Simulation summary

Task: estimate the r2SCAN with HSE06 band edges result for substitutional oxygen on the arsenic site (O$_{As}$) in Cd$_{2}$SiAs$_{4}$ in Pnma (site 4c at 0.1 0.25 0.96, in the growth that favours it most).
Answer: formation energy (E$_{F}$ = E$_{g}$/2) 2.47 eV

Task: estimate the r2SCAN+rVV10 result for a (110)-oriented Cu$_{2}$CsBr$_{3}$ surface in Cmcm (terminated by Br over Cs).
Answer: computed surface bandgap E$_{g}$ 1.88 eV